DFT (PBEsol) predicts that Ni6CoSi7 in P4/mmm has a unit-cell parameter a of 2.781 Å, a lattice parameter c of 19.76 Å, a volumetric mass density of 6.603 g/cm3 and a mean nearest-neighbour distance of 2.409 Å.
r²SCAN+D3(BJ)-ATM+SOC predicts that CH4N2Se in Pmc21 has a me* of 2.07 m₀.
sX-LDA predicts that Li2BeSn in F-43m has a calculated band-gap energy of 0.00 eV.
DFT (PBEsol) predicts that YCo2Si2 in Fmmm (cell parameters taken from UCo2Si2) has a mean density of states in a window of roughly ±0.4 eV centred on EF of 0.626 states/eV per atom.
DFT (PBEsol) gives InAgSe2 in P-421m a min. optical phonon freq. at Γ (imag. as negative) of 17.66 cm^-1.
MACE-MPA-0 (machine-learned potential) gives ordered AlP0.625As0.375 in Amm2 (ordered Amm2 structure with 54% unlike-atom pairs) an energy per atom referenced to the Amm2-ordered phase with 38% unlike pairs of 0.434 meV per atom.
SevenNet-l3i5 (machine-learned potential) gives Hf5MoNi4 in P4/mmm (cell parameters taken from Hf5MoRu4) a G_Hill of 30.43 GPa, an E_VRH of 84.65 GPa, a C11 of 178.1 GPa, a C12 of 99.89 GPa, a C13 of 106.8 GPa and a C33 of 182.9 GPa.
DFT (PBEsol) predicts that Rh4Ni2In2BC in I4/mmm has an average volume per atom of 12.8 A^3/atom.
r²SCAN+rVV10 gives Sn2H2Cl4 in P2_1/c a volumetric mass density of 3.218 g/cm3, a mean nearest-neighbour distance of 2.022 Å, a unit-cell parameter a of 7.535 Å, a unit cell dimension b of 6.177 Å, a lattice parameter c of 8.831 Å and a conventional unit cell angle β of 106.8 deg.
r2SCAN meta-GGA gives Sc3Hf2ZrRu3Ir3 in Imm2 (-0.75% biaxial strain in the (010) plane) an average volume per atom of 16.7 A^3/atom.
GAM predicts that HfGe2SiO8 in Pmmn has a calculated lowest direct bandgap of 2.198 eV.
rev-vdW-DF2 predicts that SbS2 in C2/m (starting from the C2 structure) has a formation enthalpy of -0.35 eV/atom.
MACE-MPA-0 (machine-learned potential) gives Mg2Cd2ZnO5 in Cm an average volume per atom of 14.0 A^3/atom.
TM predicts that VPt2Te6 in P-3m1 has a net magnetization of 0.19 μB per atom.
DFT (PBEsol) gives TaNbVN3 in P3m1 ((0001) plane strained biaxially by +1.5%, remaining dimensions unchanged) a calculated band-gap energy of 0.00 eV.
HSE06 hybrid DFT predicts that NaLaIn2I6 in R3 has a calculated band-gap energy of 3.42 eV.
r2SCAN meta-GGA gives KAgRuCl6 in P312 a net magnetization of 0.22 μB per atom.
HISS gives In4NP2As in P-4m2 (Pmm2 order with 57% unlike pairs) (remark: doubtful: it includes the strain energy of another functional's geometry) an energy per atom referenced to the Pmm2-ordered phase with 29% unlike pairs of -4.717 meV per atom.
DFT-LDA gives MnCo2In3 in P4/mmm a net magnetization of 0.76 μB per atom.
r²SCAN+rVV10 predicts that W2Mo3Ni in Cm has an average volume per atom of 15.0 A^3/atom.
TM predicts that PbLaAlS4 in P2_1/m (remark: doubtful: it includes the strain energy of another functional's geometry) has a formation enthalpy of -1.39 eV/atom.
DFT (PBEsol) predicts that TiZnSn in P6_3/mmc (remark: doubtful: the cell is unstable against strain in DFT) has a C11 of 104.7 GPa, a C12 of 127.9 GPa, a C13 of 74.12 GPa, a C33 of 173.2 GPa and a C44 of 65.78 GPa.
r²SCAN+D3(BJ) gives C14H10As4 in P-1 a formation enthalpy of 0.11 eV/atom.
rVV10 predicts that C4H4I2 in P-1 has a me* of 1.37 m₀.
optB88-vdW predicts that Ti2WAl3 in Cmmm (remark: doubtful: it includes the strain energy of another functional's geometry) has a formation enthalpy of -0.29 eV/atom.
DFT (PBEsol) predicts that InGa4AlSb6 in Pmm2 (remark: doubtful: the gap is so narrow that the bands may be crossed or inverted) has a calculated lowest direct bandgap of 0.087 eV.
When AuSn (δ, P63/mmc) is measured, the density is 11700 kg/m³. r2SCAN meta-GGA gives AuSn in P6/mmm a volumetric mass density of 10.79 g/cm3, a mean nearest-neighbour distance of 2.886 Å, a unit-cell parameter a of 6.145 Å, a lattice parameter c of 4.457 Å and an average nearest-neighbor distance at the 10-coordinate Au site of 2.983 Å.
DFT (PBEsol) gives CoPtNiSi3 in Pmm2 (-1% isotropic strain within the (100) plane) an average volume per atom of 13.4 A^3/atom.
r2SCAN meta-GGA gives Sc3CuO in Cmcm a mean density of states in a window of roughly ±0.2 eV centred on EF of 0.835 states/eV per atom.
HSE06 hybrid DFT predicts that Fe8Co4GaGe3 in P-43m has a mean density of states in a window of roughly ±0.4 eV centred on EF of 0.358 states/eV per atom, a spin polarization ratio near the Fermi energy of -31.32 % and a maximum local spin moment of 3.182 μ_B.
PET-OMat-S (machine-learned potential) gives Fe3Co2PtNi2 in Fmmm an average volume per atom of 11.9 A^3/atom.
r²SCAN+D3(BJ) gives ordered GaTe0.5Se0.5 in P3m1 a me* of 0.14 m₀.